First-principles data

Calculations on LiCa$_{3}$OsO$_{6}$ (No. 167) with revPBE yield a longitudinal speed of sound of 5.65 km/s, a transverse speed of sound of 3.19 km/s and a Debye temperature of 450 K.